We ran r²SCAN ΔSCF on r²SCAN+rVV10 geometries on a Ru atom (in C14H16Ru; bonded to 10 C, and to Ru of the surface) of reacted Ru(EtCp)2 (split into C14H16Ru (on Ru) and 2 × H (on Ru)) on pristine ruthenium (0001) substrate (areal coverage of 0.99 per square nanometer) (remark: its lab check passed, but had no case like this; other products may be lower; less sure for a transition metal in a compound) and found that its core-level Ru 3d5/2 binding energy (from the Fermi level, calibrated to one measured line) is 280.39 eV, its core-level Ru 3d5/2 binding-energy shift (relative to the substrate's own line) is 0.40 eV, its initial-state part of the Ru 3d5/2 shift (relative to the substrate's own line) is -0.31 eV and its final-state (screening) part of the Ru 3d5/2 shift (relative to the substrate's own line) is 0.71 eV.